First-principles data

- Ru (space group P63/mmc), H atoms randomly occupying interstitial sites, concentration of 6.2 per 100 host sites: PBEsol density 12.6 g/cm³, volume change from the perfect crystal with as many sites (uncertain by 0.5 points or more) 1.0 %